Simulation summary

isolated system of one neutral iron atom and one neutral thallium atom, lowest state found, E(AB) − E(A) − E(B) | scalar-relativistic PBE0 (remark: not checked against measurements) | interaction energy (0.8 Å apart): 460.4 eV | interaction energy (0.9 Å apart): 284.4 eV
isolated system of one neutral tin atom and one neutral tellurium atom, lowest state found, E(AB) − E(A) − E(B) | scalar-relativistic Hartree-Fock (remark: not checked against measurements) | interaction energy (0.8 Å apart): 759.5 eV | interaction energy (0.9 Å apart): 486.8 eV | interaction energy (1 Å apart): 308.9 eV | interaction energy (1.1 Å apart): 197.4 eV | interaction energy (1.2 Å apart): 128.1 eV | interaction energy (1.3 Å apart): 84.52 eV
an isolated pair of neutral Fe and Rh atoms, lowest electronic state found, relative to the separate atoms | scalar-relativistic Hartree-Fock (remark: not checked against measurements) | interaction energy (0.6 Å apart): 1010.3 eV | interaction energy (0.7 Å apart): 546.3 eV | interaction energy (0.8 Å apart): 310.5 eV | interaction energy (0.9 Å apart): 184.7 eV | interaction energy (1 Å apart): 113.3 eV | interaction energy (1.1 Å apart): 70.83 eV
isolated system of one neutral strontium atom and one neutral iodine atom, lowest state found, E(AB) − E(A) − E(B) | scalar-relativistic LDA (remark: not checked against measurements) | interaction energy (0.35 Å apart): 7967.9 eV | interaction energy (0.4 Å apart): 5473.4 eV | interaction energy (0.45 Å apart): 3897.8 eV | interaction energy (0.5 Å apart): 2883.5 eV | interaction energy (0.6 Å apart): 1679.5 eV | interaction energy (0.7 Å apart): 1002.1 eV
an isolated pair of neutral Be and Kr atoms, lowest electronic state found, relative to the separate atoms | scalar-relativistic ωB97M-V (remark: not checked against measurements) | interaction energy (2.4 Å apart): 0.701 eV | interaction energy (2.6 Å apart): 0.434 eV | interaction energy (2.8 Å apart): 0.257 eV | interaction energy (3 Å apart): 0.144 eV | interaction energy (3.25 Å apart): 0.062 eV | interaction energy (3.5 Å apart): 0.019 eV
isolated system of one neutral magnesium atom and one neutral ruthenium atom, lowest state found, E(AB) − E(A) − E(B) | scalar-relativistic CCSD(T) (remark: not checked against measurements; less sure, as one determinant describes the pair poorly) | interaction energy (0.6 Å apart): 574.2 eV | interaction energy (2 Å apart): 0.498 eV
isolated system of one neutral cadmium atom and one neutral hafnium atom, lowest state found, E(AB) − E(A) − E(B) | scalar-relativistic MP2 (remark: not checked against measurements) | interaction energy (0.45 Å apart): 5355.0 eV | interaction energy (0.9 Å apart): 404.2 eV | interaction energy (1 Å apart): 250.0 eV
an isolated pair of neutral H and O atoms, lowest electronic state found, relative to the separate atoms | scalar-relativistic LDA (remark: not checked against measurements) | interaction energy (0.05 Å apart): 1738.8 eV | interaction energy (0.07 Å apart): 1126.1 eV | interaction energy (0.1 Å apart): 690.5 eV | interaction energy (0.125 Å apart): 498.4 eV | interaction energy (0.15 Å apart): 375.6 eV | interaction energy (0.2 Å apart): 229.1 eV
isolated system of one neutral argon atom and one neutral tantalum atom, lowest state found, E(AB) − E(A) − E(B) | scalar-relativistic CCSD(T) (remark: not checked against measurements; lacks spin-orbit coupling, which matters here) | interaction energy (1 Å apart): 142.2 eV | interaction energy (1.1 Å apart): 94.22 eV | interaction energy (1.2 Å apart): 63.04 eV | interaction energy (1.3 Å apart): 42.81 eV | interaction energy (1.4 Å apart): 29.23 eV | interaction energy (1.5 Å apart): 20.00 eV
an isolated pair of neutral La and Ta atoms, lowest electronic state found, relative to the separate atoms | scalar-relativistic Hartree-Fock (remark: not checked against measurements) | interaction energy (0.4 Å apart): 8667.6 eV | interaction energy (0.45 Å apart): 5984.1 eV | interaction energy (0.5 Å apart): 4279.9 eV | interaction energy (0.6 Å apart): 2348.1 eV | interaction energy (0.7 Å apart): 1346.3 eV | interaction energy (0.8 Å apart): 803.6 eV
isolated system of one neutral cobalt atom and one neutral nickel atom, lowest state found, E(AB) − E(A) − E(B) | scalar-relativistic MP2 (remark: not checked against measurements) | interaction energy (1.8 Å apart): -1.299 eV | interaction energy (2 Å apart): -1.383 eV
an isolated pair of neutral H and Al atoms, lowest electronic state found, relative to the separate atoms | scalar-relativistic LDA (remark: not checked against measurements) | interaction energy (0.6 Å apart): 32.42 eV | interaction energy (0.7 Å apart): 20.26 eV | interaction energy (0.8 Å apart): 12.02 eV | interaction energy (0.9 Å apart): 6.473 eV | interaction energy (1 Å apart): 2.773 eV | interaction energy (1.1 Å apart): 0.335 eV